DFT results

(001)-oriented GeSi2 surface in C2/c, d_slab = 6.5 Å, hydrogen termination
functional: DFT-PBE
slab thickness between the outermost non-H nuclei: 3.980 Å
d_min (non-H atoms only): 2.353 Å